- TlAgCa2Cl6 (space group #146): r²SCAN with spin–orbit coupling hole-band spin splitting 28 meV, conduction-electron spin splitting 11 meV, spin-splitting coefficient α for conduction electrons 0.20 eV Å
- Cs3Ge2Br7 (space group I4/mmm): r²SCAN with spin–orbit coupling hole-band spin splitting 0.00 meV, VB spin-splitting coefficient α 0.00 eV Å, conduction-electron spin splitting 0.00 meV, spin-splitting coefficient α for conduction electrons 0.00 eV Å
- Ag2SiS3 (space group #14): r²SCAN with spin–orbit coupling hole-band spin splitting 0.00 meV, VB spin-splitting coefficient α 0.00 eV Å, conduction-electron spin splitting 0.00 meV, spin-splitting coefficient α for conduction electrons 0.00 eV Å
- AgAuP3 (space group #12): r²SCAN with spin–orbit coupling hole-band spin splitting 0.00 meV, VB spin-splitting coefficient α 0.00 eV Å, conduction-electron spin splitting 0.00 meV, spin-splitting coefficient α for conduction electrons 0.00 eV Å
- C22H28Ag2N4O10S2 (space group #2): r²SCAN with spin–orbit coupling hole-band spin splitting 0.00 meV, VB spin-splitting coefficient α 0.00 eV Å, conduction-electron spin splitting 0.00 meV, spin-splitting coefficient α for conduction electrons 0.00 eV Å
- K3PO4 (TKP) (space group #62): r²SCAN with spin–orbit coupling hole-band spin splitting 0.00 meV, VB spin-splitting coefficient α 0.00 eV Å, conduction-electron spin splitting 0.00 meV, spin-splitting coefficient α for conduction electrons 0.00 eV Å
- Tl3La(BO3)4 (space group #155): r²SCAN with spin–orbit coupling hole-band spin splitting 0.00 meV, conduction-electron spin splitting 0.00 meV
- RbK2Zn2F7 (space group #139): r²SCAN with spin–orbit coupling hole-band spin splitting 0.00 meV, VB spin-splitting coefficient α 0.00 eV Å, conduction-electron spin splitting 0.00 meV, spin-splitting coefficient α for conduction electrons 0.00 eV Å